First-principles data

tetragonal ordered Ta₀.₅Nb₀.₅ in No. 123 | HSE06 (remark: doubtful: it includes the strain energy of another functional's geometry) | E − E(Fd3̄m ordering) -1.280 meV/atom